Simulation summary

Task: estimate the LAK on r²SCAN geometries result for an O atom (bonded to 3 In and 1 Zn at 2.06 to 2.30 Å) (the lower in coupling of 2 such) in amorphous InGaZnO4 (cooled at 270 K/ps) (defect-free, quenched sample 4) (remark: such values missed their lab check; a learned potential made the glass; the sign means little, as η is near 1).
Answer: nuclear quadrupole coupling constant C_Q of ¹⁷O -1.73 MHz